Sc₂CoPtC (No. 123) | r2SCAN meta-GGA | permittivity at 633 nm (ε1): -1.2 | permittivity at 633 nm (ε2): 16
Cs₂TlSbBr₆ (No. 14) | r²SCAN shifted to the HSE06 gap + spin-orbit coupling | refractive index at 589 nm (along a): 2.28 | refractive index at 589 nm (along b): 2.39 | refractive index at 589 nm (perpendicular to the ab plane): 2.61